Computed values

At the MACE-MPA-0 (machine-learned potential) level, tetragonal TaMo5Mn2Ru4 (No. 107) shows a θD from elastic constants of 321.7 K. At the PBEsol level, Zr4ZnIn (C2/m) shows a θD from elastic constants of 293.2 K. According to PET-OMat-S (machine-learned potential), Sr3CaHf4Sb8 (R-3m) has a θD from elastic constants of 207.8 K. According to r2SCAN, monoclinic Ba4CuAu2 (No. 12) has a θD from elastic constants of 124.5 K. At the optPBE-vdW level, rhombohedral SrAgIn2 (No. 166) shows a θD from elastic constants of 177.8 K. According to PET-MAD-S 1.6+D3(BJ) (machine-learned potential), SnGeTe3S (P1) has a θD from elastic constants of 161.4 K. According to MACE-MPA-0 (machine-learned potential), Cs2SeTe2 (Cmc21) (remark: doubtful: it relaxed to a cell whose proportions differ from the given one's by over 8%) has a θD from elastic constants of 94.76 K. According to MACE-MPA-0+D3(BJ) (machine-learned potential), monoclinic Na2Li2ZrS3O (No. 8) has a θD from elastic constants of 389.8 K.